Computed values

When TiNiCuAl(110) surface (space group #216) (4.2 Å film) is calculated with r2SCAN+rVV10 (remark: doubtful: it includes the strain energy of another functional's geometry), the surface energy is 2.2 J/m2.